crystal & symmetry & method & result \\
\hline
In2AlP3 & P3m1 & MACE-MPA-0 (machine-learned potential) & polycrystalline shear modulus in the Voigt-Reuss-Hill approximation 33.23 GPa; Hill-averaged Young's modulus 87.22 GPa; second-order elastic constant C$_{11}$ 131.2 GPa; second-order elastic constant C$_{12}$ 55.25 GPa; second-order elastic constant C$_{13}$ 45.59 GPa; second-order elastic constant C$_{33}$ 142.0 GPa \\
AlBNP & No. 156 & r²SCAN+D3(BJ)-ATM & polycrystalline shear modulus in the Voigt-Reuss-Hill approximation 127.0 GPa; Hill-averaged Young's modulus 308.2 GPa; second-order elastic constant C$_{11}$ 395.5 GPa; second-order elastic constant C$_{12}$ 85.33 GPa; second-order elastic constant C$_{13}$ 59.38 GPa \\
V$_{4}$Co$_{7}$Ge$_{6}$ & No. 229 & MACE-MPA-0 (machine-learned potential) & polycrystalline shear modulus in the Voigt-Reuss-Hill approximation 81.58 GPa; Hill-averaged Young's modulus 211.0 GPa; second-order elastic constant C$_{11}$ 274.7 GPa; second-order elastic constant C$_{12}$ 117.6 GPa; second-order elastic constant C$_{44}$ 83.66 GPa; ν (Hill average) 0.293 \\
CdI2-type HfSe$_{2}$ & - & rev-vdW-DF2 & polycrystalline shear modulus in the Voigt-Reuss-Hill approximation 24.22 GPa; Hill-averaged Young's modulus 58.99 GPa; second-order elastic constant C$_{11}$ 120.0 GPa; second-order elastic constant C$_{12}$ 24.22 GPa; second-order elastic constant C$_{13}$ 9.16 GPa \\